Calculated properties

Crystal; Functional; Remark; Adatom hop rate per path along the easy diffusion direction at 25 °C [s⁻¹]; Adatom hop rate per path along the easy diffusion direction at 100 °C [s⁻¹]; Adatom hop rate per path along the easy diffusion direction at 250 °C [s⁻¹]; Adatom hop rate per path along the easy diffusion direction at 400 °C [s⁻¹]
C monomer on Nb(100); transition-state theory on RPBE with r2SCAN+rVV10's prefactor; the same calculation in r2SCAN+rVV10 missed its lab check on barriers; 2.3e-18; 3.4e-12; 3.8e-05; 0.31